Computed values

At the optB88-vdW level, the (001) ZnSb₂ surface (Pa-3) (thickness t = 6.6 Å) shows a vacuum work function of 4.80 eV. According to DFT-LDA, the (100) Ga₂BAsSb₂ surface (Imm2) (thickness t = 5.9 Å) has an average DOS within approximately ±0.2 eV of the Fermi level of 0.227 states/eV per atom.